| Formula | System | Functional | Remark | Result |
|---|---|---|---|---|
| Pca2_1 ZrO2 (001) slab in vacuum (6 cation layers) | [001] polar axis, two-sided HCl adsorption, 2 per side per 27 Å² cell, sides defined by the as-cut polarization | r2SCAN on r2SCAN+rVV10 geometries | not checked against measurements; the film left that phase as it relaxed, and what it became depends on the search | slab energy in excess of the bulk crystal and free HCl at 0 K, divided by the total area of both surfaces -0.195 J/m2; relative energy ΔE taking the bulk m-phase (P21/c) and isolated HCl at 0 K as zero -4.2 meV per cation |
| a free-standing (001) film of 6 cation layers cut from polar orthorhombic (Pca21) HfO2 | polar axis c, at +3% biaxial strain, bare, faces named by its polarization as cut | LDA on r2SCAN+rVV10 geometries | not checked against measurements; the film left that phase as it relaxed, and what it became depends on the search | surface excess energy per unit area, averaged over both sides and referenced to the equally strained crystal 1.487 J/m2; excess energy over the strain-free bulk monoclinic polymorph (P21/c) 603.7 meV per cation; vacuum level step across the film (positive-polarization side minus negative-polarization side) 0.00 eV |
| a free-standing (001) film of 2 cation layers cut from antipolar orthorhombic (Pbca) Hf0.5Zr0.5O2 | indexed on a 10.0 × 5.2 × 5.1 Å cell, Hf and Zr in alternate planes, bare | one-shot HSE06 on r2SCAN+rVV10 orbitals and geometries | not checked against measurements; the film left that phase as it relaxed, and what it became depends on the search | surface excess energy per unit area relative to the parent crystal, averaged over both sides 1.304 J/m2; relative energy ΔE referenced to monoclinic P21/c bulk 1123.3 meV per cation |